Calculated properties

Q: What does DD-PBE0 on HSE06 geometries give for a B-site vacancy complexed with a substitutional O impurity at the N site in hexagonal BN (at the measured lattice, charge -1, spin 1/2, about C2v symmetry, nucleus: B with 3 N at 1.43 to 1.45 Å, 3.77 Å from the atom with the most spin, mean of 2 alike)?
A: The isotropic ¹¹B hyperfine coupling a is 1.83 MHz, the axial ¹¹B hyperfine coupling b (A∥ = a + 2b) is 0.53 MHz, the quadrupole coupling eQVzz/h of ¹¹B is 3.72 MHz and the net spin on the atom (in its Voronoi cell) is 0.002 electrons.